Calculated properties

[HSE06] ZrMoSe3Te (space group P3m1), +1% biaxial strain in the (0001) plane, other dimensions held: calculated band gap = 0.00 eV
[DD-r2SCANH] rhombohedral Mg2In2O5 (space group No. 160), +3% uniaxial strain parallel to [0001]: calculated band gap = 4.15 eV